First-principles data

[DFT-PBEsol] BaIr2PdGa4 (space group R-3m, No. 166), (11-20) surface, 6.4 Å thick film: work function = 3.91 eV